Calculated properties

CsNa2H3(010) surface in Immm, slab thickness = 9.5 Å; TPSS; valence band maximum below the vacuum level 4.11 eV
ZrSn2Se6 in P-31m, atomically thin sheet, 1-layer-thick film; LDA; valence band maximum below the vacuum level 6.30 eV
Tl4ZrTe4(110) surface in C2/m, slab thickness = 16.2 Å; GGA-PBEsol; valence band maximum below the vacuum level 4.57 eV
MgPb2SSe2 in Imm2, (010) surface, 5.9 Å film; GGA-PBEsol; valence band maximum below the vacuum level 4.33 eV
Cu2CdSiSSe3 in Cm, (010) surface, 11.9 Å film; GGA-PBEsol; valence band maximum below the vacuum level 5.42 eV
K2PdS2 in Pbam, (100) surface, 10.2 Å film; r²SCAN; valence band maximum below the vacuum level 3.79 eV
BSi2As(110) surface in I-42d, slab thickness = 3.6 Å; LAK; valence band maximum below the vacuum level 4.90 eV
CaSb2F12, Va_F^× (site 1 of 6) in a sheet, 30 atoms/cell; HISS (remark: doubtful); valence band maximum below the vacuum level 9.42 eV
GeSi3 in Pmmn, (100) surface, 5.8 Å film, hydrogen-capped; HSE; valence band maximum below the vacuum level 5.17 eV
Rb2LiRhBr6(11-20) surface in P-3m1, slab thickness = 14.5 Å; MS1; valence band maximum below the vacuum level 6.00 eV
ScMoO4F(110) surface in C2/m, slab thickness = 10.5 Å; LDA; valence band maximum below the vacuum level 8.92 eV
SrS2 in C2/c, (010) surface, 11.2 Å film; GGA-PBEsol; valence band maximum below the vacuum level 4.23 eV
BeCdHgTe3(010) surface in Cm, slab thickness = 10.9 Å; r2SCAN-L; valence band maximum below the vacuum level 5.23 eV
FrRb2TaTe4(100) surface in I-42m, slab thickness = 8.7 Å; HSE; valence band maximum below the vacuum level 5.24 eV
CaBiBS4 in C2/m, atomically thin sheet, 2 ML; TASK; valence band maximum below the vacuum level 6.29 eV
HgPo in P3121, (10-10) surface, 5.3 Å film; TASK; valence band maximum below the vacuum level 4.55 eV
ordered In0.5Al0.5Se(100) surface in P-1, slab thickness = 4.9 Å; HISS; valence band maximum below the vacuum level 5.68 eV
SrCa2Te3 in P-3m1, (11-20) surface, 13.6 Å film; GGA-PBEsol; valence band maximum below the vacuum level 4.28 eV
ordered In0.25Al0.75P(010) surface in Cm, slab thickness = 5.9 Å; LDA; valence band maximum below the vacuum level 5.85 eV
Ag2SbS3(100) surface in Imm2, slab thickness = 9.2 Å; GGA-PBEsol; valence band maximum below the vacuum level 5.46 eV
InGa3Se3S in Pm, atomically thin sheet, 2 ML; rVV10 (remark: doubtful); valence band maximum below the vacuum level 5.56 eV
TiSn4S8Se2 in C2/m, sheet, 1 layer; TM; valence band maximum below the vacuum level 6.16 eV
Sr4PbSe5 in I4/m, (100) surface, 14.7 Å film; GGA-PBEsol; valence band maximum below the vacuum level 4.32 eV
Fr2Tl3I5(010) surface in C2/m, slab thickness = 7.6 Å; GGA-PBEsol; valence band maximum below the vacuum level 4.68 eV